Zr5Bi3Se [P63/mcm, #193] was studied in r²SCAN with the coupling to phonons, where its Sommerfeld coefficient γ in r2SCAN equals 17.06 mJ/(mol K²).
Within r²SCAN with the coupling to phonons, Nb6AlTe [Pm-3, #200] is found to have a Sommerfeld coefficient γ in r2SCAN of 71.39 mJ/(mol K²).
Within r²SCAN with the coupling to phonons, Li2MgB2 [P-6m2, #187] is found to have a Sommerfeld coefficient γ in r2SCAN of 3.44 mJ/(mol K²).
Within r²SCAN with the coupling to phonons, tin triphosphide (SnP3) [R-3m, #166] is found to have a Sommerfeld coefficient γ in r2SCAN of 2.70 mJ/(mol K²).
Within r²SCAN with the coupling to phonons, MgTiRhIr [F-43m, #216] is found to have a Sommerfeld coefficient γ in r2SCAN of 0.64 mJ/(mol K²).
half-Heusler ZrNiBi was studied in r²SCAN with the coupling to phonons, where its Sommerfeld coefficient γ in r2SCAN equals 8.01 mJ/(mol K²).
ErNb4C5 [I4/m, #87] was studied in r²SCAN with the coupling to phonons, where its Sommerfeld coefficient γ in r2SCAN equals 13.19 mJ/(mol K²).
Within r²SCAN with the coupling to phonons, RhBe2 [Fd-3m] is found to have a Sommerfeld coefficient γ in r2SCAN of 4.84 mJ/(mol K²).